| formula | space group | system | theory | remark | result |
|---|---|---|---|---|---|
| Ta | Im-3m | Sc on Ta's site at the 1/2⟨111⟩ screw dislocation, Burgers vector 1/2⟨111⟩, line along ⟨111⟩, one defect per 8.5 Å of line | DFT (PBEsol) | the same calculation in r2SCAN missed its lab check | defect–dislocation interaction energy, with attraction counted as positive 0.28 eV |
| cubic GaAs | F-43m, no. 216 | vacancy on the Ga sublattice at the As core of the vacancy-type Frank partial, b = 1/3⟨111⟩, line direction ⟨110⟩, stacking fault on (111), lowest-energy core structure found, one defect per 16.0 Å of dislocation line | HSE06 on r2SCAN geometries | the same calculation in r2SCAN missed its lab check in Si; includes the potential of a charged line, which depends on the cell; may include the metastable core's own relaxation | Eb to the dislocation (Eb > 0 attractive), EF − E_VBM = 0.26 eV 2.73 eV; Eb to the dislocation (Eb > 0 attractive), EF − E_VBM = 1.22 eV 1.93 eV |
| Si | Fd-3m | Al on Si's site at the 90° Shockley partial, Burgers vector 1/6⟨112⟩, line along ⟨110⟩, glide plane (111), core structure: glide set, with the single-period reconstruction, one defect per 15.4 Å of line | HSE06 on r2SCAN geometries | the same calculation in r2SCAN missed its lab check | segregation energy to the dislocation for charge state -1, sign chosen so that positive means attraction 0.48 eV |
| hexagonal SiC | P6_3mc, no. 186 | Ni interstitial at the C-core 90° basal Shockley partial dislocation, 4H polytype, Burgers vector 1/3⟨1-100⟩, line along ⟨11-20⟩, glide plane (0001), core structure: glide set, with the single-period reconstruction, one defect per 12.3 Å of line | DFT (r2SCAN) | this method missed its lab check in Si; the clean core has a lower form, which was corrected for | segregation energy to the dislocation for charge state 0, sign chosen so that positive means attraction 2.27 eV |
| GaSb | F-43m | interstitial Be at the Ga core of the 30° Shockley partial, Burgers vector 1/6⟨112⟩, line along ⟨110⟩, glide plane (111), core structure: glide set, with its core atoms paired along the line, one defect per 17.3 Å of line | DFT (r2SCAN) | this method missed its lab check in Si | segregation energy to the dislocation for charge state 0, sign chosen so that positive means attraction 0.75 eV |
| InP | F-43m | N on P's site at the P core of the 30° Shockley partial, Burgers vector 1/6⟨112⟩, line along ⟨110⟩, glide plane (111), core structure: glide set, with its core atoms paired along the line, one defect per 16.7 Å of line | HSE06 on r2SCAN geometries | the same calculation in r2SCAN missed its lab check in Si | segregation energy to the dislocation for charge state 0, sign chosen so that positive means attraction 0.52 eV |
| Ge | Fd-3m | interstitial Li at the perfect screw dislocation, Burgers vector 1/2⟨110⟩, line along ⟨110⟩, core structure: glide set, reconstructed with a double period, one defect per 16.1 Å of line | dielectric-dependent r2SCAN hybrid on r2SCAN geometries | the same calculation in r2SCAN missed its lab check in Si; the clean core has a lower form, which was corrected for; an electronic state is unsure | segregation energy to the dislocation for charge state +1, sign chosen so that positive means attraction 0.42 eV |
| cubic Ag | Fm-3m, no. 225 | nickel replacing silver at the pure edge (1/2)⟨110⟩ dislocation, 1/2⟨110⟩(111) slip system, dislocation line along ⟨112⟩, one defect every 9.9 Å along the dislocation | RPBE on PBEsol geometries | the same calculation in r2SCAN missed its lab check | defect–dislocation interaction energy, with attraction counted as positive 0.13 eV |
| cubic AlAs | F-43m, no. 216 | Fe substituting for Al at the Al core of a 90° Shockley partial, Burgers vector 1/6⟨112⟩, line along ⟨110⟩, glide plane (111), core structure: glide set, with the double-period reconstruction, one defect per 16.1 Å of line | HSE06 on r2SCAN geometries | the same calculation in r2SCAN missed its lab check in Si; includes the potential of a charged line, which depends on the cell | Eb to the dislocation (Eb > 0 attractive), EF − E_VBM = 0.94 eV 0.96 eV; Eb to the dislocation (Eb > 0 attractive), EF − E_VBM = 1.68 eV 0.06 eV |
| hexagonal AlN | P6_3mc, no. 186 | Y_Al at a c-type screw threading dislocation, b = [0001], u = [0001], lowest-energy core of those found, linear defect density 1/(10.0 Å) | dielectric-dependent r2SCAN hybrid on r2SCAN geometries | the same calculation in r2SCAN missed its lab check in Si | segregation energy to the dislocation for charge state 0, sign chosen so that positive means attraction 4.22 eV |